With ωB97M-V//ωB97X-D3(BJ), we obtain for the gas-phase dissociation SiH2(OH)⁻ → SiH2⁻ + OH (remark: not checked against measurements) an E_diss at 0 K of 4.39 eV.

Calculations on one impact of a neutral 15 eV Ar atom on Cu(111) without adsorbates (normal impact, aim point at in-plane distances of 0.71 and 1.90 Å from two outermost-layer Cu atoms, sample at 0 K, depths referenced to the topmost host atom, negative outward) with r2SCAN molecular dynamics (remark: one trajectory, not a mean) yield a projectile kinetic energy at 53 fs of 2.24 eV, a projectile kinetic energy at 70.6 fs of 3.08 eV, a projectile kinetic energy at 86.8 fs of 3.59 eV, a projectile kinetic energy at 102.3 fs of 3.75 eV, a projectile kinetic energy at 117.5 fs of 3.79 eV and a projectile kinetic energy at 132.7 fs of 3.79 eV.

With HSE06 on r2SCAN geometries, we obtain for an O atom (bonded to 2 In, 1 Ga and 1 Zn; 3.59 Å from the defect) at interstitial H (charge -1; as a hydroxyl; nearest metals Ga at 2.6 Å, In at 2.7 Å, In at 2.7 Å, In at 2.9 Å and Zn at 3.0 Å) in low-density non-crystalline InGaZnO4 (mass density 5.24 g/cm³) (remark: such values missed their lab check; a learned potential made the glass; metals trap two of the electrons, and in HSE06 such forms are almost never as stable as charge +1; includes a lasting rearrangement of the glass) a C_Q (e²qQ/h) of ¹⁷O of -2.27 MHz.

Calculations on SiMe3Cl adsorbed on bare bixbyite Y2O3(111) (coverage 0.52 per nm², reacted: split into SiC3H9 (on O and Y) and Cl (on Y), 1 Si-Cl bond opened) with HSE06-D3//r2SCAN+rVV10 (remark: not checked against measurements; other products may be lower) yield a reactive adsorption energy from the gas (negative if exothermic) of -3.94 eV.

With HSE06, we obtain for C on the Hf site (C_Hf) in hafnium zirconium oxide (HfZrO4) (P-1) (atomically ordered alloy) (remark: this charge state isn't settled) a shortest C–O separation, defect charge 0 of 1.27 angstrom, an off-center displacement of C (charge state 0) of 1.31 angstrom, a shortest C–O separation, defect charge -1 of 1.36 angstrom, an off-center displacement of C (charge state -1) of 1.04 angstrom, a shortest C–O separation, defect charge -2 of 1.33 angstrom and an off-center displacement of C (charge state -2) of 0.90 angstrom.

Calculations on electron-impact ion-pair formation from gas-phase VOCl2 giving VOCl⁺ and Cl⁻ with ωB97M-V//ωB97X-D3(BJ) (remark: not checked against measurements) yield a minimum energy thermochemically required for the reaction at 0 K of 9.22 eV.

With r2SCAN, we obtain for an O atom (bonded to 2 In and 2 Zn at 2.09 to 2.14 Å) in a-InGaZnO (In:Ga:Zn = 4:2:3) (pristine structure from quench run 2) (remark: such values missed their lab check; a learned potential made the glass) a C_Q (e²qQ/h) of ¹⁷O of 2.37 MHz and a η_Q of 0.07.

Calculations on the coincidence interface of Al3Sc(111) with N-terminated TiN(111) (1:4 surface unit cells, twist angle 0°, in-plane strain in TiN of -3.4% and -3.4%) with r2SCAN (remark: not checked against measurements; an idealized interface; the partner is strained, as a thick film wouldn't be) yield a work of cleavage in Al3Sc, interfacial layer retained at the interface of 2.67 J/m2.

With DD-r2SCAN, we obtain for Hg on the Ga site (Hg_Ga) in β-Ga2O3 (lowest-energy configuration for each charge state) (remark: the supercell may bias an open shell's anisotropy; not checked against measurements) a dE_f/dε for biaxial strain in the (001) plane, tension positive, q = 0 of -204 meV/% and a formation energy change per unit tensile strain under [100] uniaxial stress, defect charge 0 of -17 meV/%.

Calculations on O ingress at the Si-terminated (011) face of IrSi (axes b < a < c, 1.3 O atoms/nm², from its most stable site on the surface to that up to 2.15 Å deep) with BEEF-vdW + harmonic transition-state theory on rescaled rev-vdW-DF2 geometries and vibrations (remark: not checked against measurements) yield a base-10 logarithm of the rate constant in s⁻¹ at 200 °C of -16.9, a base-10 logarithm of the rate constant in s⁻¹ at 300 °C of -11.7 and a base-10 logarithm of the rate constant in s⁻¹ at 400 °C of -8.1.

Calculations on H interstitial near the Si4O5N2–Si(001) interface (bonded to 2 Si (charge +1) or 1 Si (charge -1), 2.4 Å into Si from interface 1) with HISS (remark: one site in one model; its depth differs with its charge; the same calculation in HSE06 missed its lab check) yield an effective correlation energy U (negative for negative-U behavior), charge state 0 of -0.26 eV.

With r2SCAN, we obtain for Sn on Si's site next to a vacancy of Si in diamond cubic Si (Fd-3m) (net spin 1 μB at charge -1 and 0 μB at charge -2) (remark: it has rearranged away from the named sites; one charge would lose its carrier to a band; such energies were too low in their lab check) a vertical PL energy, valence band hole captured by the defect at q = -2 of 0.75 eV.

Calculations on the gas-phase reaction ZnMe(OtBu) → Zn(OtBu) + Me with a collision-limit estimate on r2SCAN-D4//PBE0-D3(BJ) (remark: not checked against measurements) yield an upper limit of log10 k∞ (k∞ in s⁻¹) at 200 °C of -14.8, an upper limit of log10 k∞ (k∞ in s⁻¹) at 300 °C of -9.1 and an upper limit of log10 k∞ (k∞ in s⁻¹) at 400 °C of -5.1.

Calculations on AlMe3 adsorbed on bare Ge(100), with buckled dimers (p(2×2)) (intact molecule, surface coverage 0.78 nm^-2) with rev-vdW-DF2//r2SCAN+rVV10 (remark: the same calculation in r2SCAN+rVV10 missed its lab check; at best metastable, as a reacted form is lower in r2SCAN+rVV10) yield an adsorption energy referenced to half a gas-phase Al2Me6 dimer of -0.14 eV.

Calculations on the entrance-channel complex of the gas-phase IrCl3 + Si2H6 → IrHCl2 + SiH3SiH2Cl exchange reaction (multiplicity = 3) with ωB97X-D3(BJ) yield an α minus β electron population on the first reactant's atoms of 1.63.

With scalar-relativistic r2SCAN, we obtain for a neutral I atom interacting with a neutral Ba atom in vacuum (collision: head-on, energy: CM frame, electronic state: lowest found) (remark: not checked against measurements) a distance of closest approach r_0 at E = 1 eV of 2.278 angstrom, a distance of closest approach r_0 at E = 3 eV of 2.188 angstrom, a distance of closest approach r_0 at E = 10 eV of 1.989 angstrom, a distance of closest approach r_0 at E = 30 eV of 1.716 angstrom, a distance of closest approach r_0 at E = 100 eV of 1.352 angstrom and a distance of closest approach r_0 at E = 300 eV of 1.037 angstrom.

With HSE06, we obtain for O-deficient site (V_O) with added H close to the a-HfO2/a-In3GaZn2O8 interface (distance from interface 2 into the amorphous In3GaZn2O8: 0.5 Å) (remark: one site in one model; the passivant doesn't stay bonded at the defect) a net magnetic moment (spin only) in charge state +3 of 0.00 Bohr magnetons, a shortest interatomic distance from the H atom to a bonded neighbour, O, charge state +3 of 0.992 angstrom and a partial charge of the hydrogen atom from intrinsic atomic orbitals, charge state +3 of 0.37 e.

Calculations on dichlorodimethylsilane adsorbed on clean (0001) facet of Ru (1.01 nm² supercell, gas pressure 10 Pa) with transition-state theory on r2SCAN+rVV10 yield a log₁₀ of the equilibrium fractional surface coverage of the undissociated molecule at 250 °C, reactions excluded of -4.2.

Calculations on gaseous [Sc(SiH3)3]2 with PBE0-D3(BJ) yield a dipole moment of 0.09 D, an energy of the highest-lying occupied molecular orbital of -6.54 eV, a calculated E_gap (HOMO-LUMO) of 3.08 eV, a ZPVE of 381.5 kJ mol⁻¹, a S°(298 K) of 641 J/(mol K) and a harmonic frequency of the strongest IR band of 830 cm⁻¹.

With optB88-vdW//rev-vdW-DF2, we obtain for the reaction Ti(N(CH3)2)2(CH3)Cl* → Ti(N(CH3)2)2Cl* + CH3* on Al-terminated Al3Ti(110) (remark: the same calculation in rev-vdW-DF2 missed its lab check) a barrier height from the adsorbed reactant to the transition state of 0.46 eV.

With ωB97X-D3(BJ), we obtain for gaseous VCl3(OEt)⁺ (singlet, cation of: trichloro(ethoxo)vanadium) a Hirshfeld charge on V of 0.53 e, a net charge on each Cl atom from Hirshfeld population analysis of 0.07 e and a Hirshfeld charge of the OEt ligand of 0.25 e.

With r2SCAN, we obtain for a Ga atom (bonded to 4 O; 3.99 Å from the defect) at an O vacancy (charge +2; the missing O was bonded to 2 In, 1 Ga and 1 Zn; nearest metals Ga at 1.7 Å, Zn at 2.1 Å, In at 2.4 Å, In at 2.5 Å and In at 3.5 Å) in a-InGaZnO (In:Ga:Zn = 2:3:1) (remark: such values missed their lab check; a learned potential made the glass; includes a lasting rearrangement of the glass) a C_Q(⁷¹Ga) of 17.8 MHz and a η_Q of 0.18.

With LAK + defect scattering theory, we obtain for Pd at a substitutional site (Pd_Nb) in Nb (Im-3m) a residual resistivity increase per at.% of defects, dilute limit of 2.72 μΩ cm per at.%.

With PBEsol (partly with r2SCAN force constants) + T-matrix and Boltzmann transport, we obtain for Zn on Al's site in AlSb (F-43m) (charge -1, no free-carrier scattering) (remark: the same calculation in r2SCAN missed its lab check on dopants that give free carriers; the defect's scattering is probably a little low) a defect concentration for a 10% reduction in lattice thermal conductivity at 300 K of 2.8e+19 cm⁻³ and a defect concentration for a 50% reduction in lattice thermal conductivity at 300 K of 5e+20 cm⁻³.